Calculated properties

compound	case	functional	electron work function [eV]
SnAt2	Ag substituting for Sn in a sheet, 1 in 12	r2SCAN+rVV10	5.49